According to PBE, rhombohedral cadmium tin phosphide in No. 160 has a formation energy of -0.04 eV/atom. When CdSnP2 (I-42d) is measured, the formation enthalpy is -89.8 kJ/mol, or -0.233 eV/atom.

At the SCAN level, tetragonal NbNO in No. 109 (remark: doubtful: it includes the strain energy of another functional's geometry) shows a formation energy of -1.97 eV/atom.

At the SevenNet-0 (machine-learned potential) level, orthorhombic GaIn4PAs4 in No. 44 shows a formation energy of -0.24 eV/atom.

According to PET-OMat-S (machine-learned potential), rock-salt InSe in Fm-3m has a formation energy of -0.44 eV/atom. In the lab, InSe (phase not stated) shows a formation enthalpy of -0.607 eV/atom (298 K).

At the PBE level, triclinic Ga7As2P2Sb3 in No. 1 shows a formation energy of -0.26 eV/atom.

According to PBEsol, trigonal Ni9Fe2Mn in No. 164 has a formation energy of -0.10 eV/atom.

At the revPBE level, monoclinic Sr2SbVO6 in No. 6 shows a formation energy of -2.30 eV/atom.

At the PW91 level, an atomically thin sheet of ZrTeSe (remark: doubtful: it includes the strain energy of another functional's geometry) shows a formation energy of -1.14 eV/atom.